First-principles data

When W2Ta3Ni in #123 is calculated with DFT-PBEsol, the heat of formation is 0.1 eV/atom.

When Nb2SbO7F in #65 ((001) in-plane biaxial strain of -3%) is calculated with DFT-r2SCAN, the harmonic mean of the directional hole effective masses is 2.124 m₀, the strain energy Es is 45.86 meV per atom and the mean in-plane stress (negative in compression) is -21.59 GPa.

We ran PET-MAD-S 1.6 (machine-learned potential) on Al4B3N3As4 in #160 (remark: without LO-TO splitting) and found that its maximum zone-center phonon frequency (no LO-TO splitting) is 919 cm⁻¹.

We ran PBEsol+D3(BJ) on NaAg2AlF6 in #225 (at 6 gigapascals) and found that its theoretical smallest valence-to-conduction band gap at the same k-point is 2.437 eV.